{"formula": "zinc-blende InP", "sg": "#216", "case": "B_In, tetrahedral Td center with net charge 0", "xc": "PBEsol at r2SCAN's lattice", "average distance between the defect B and its 4 neighbouring P atoms in a supercell of 64 lattice sites sampled at a single k-point [angstrom]": 2.092}